## monoclinic lithium iron aluminum oxide Li4FeAlO6 (space group C2)
r2SCAN+U results
dNN(Fe–O): 1.86 Å
dNN(Al–O): 1.89 Å
dNN(Li–O): 1.98 Å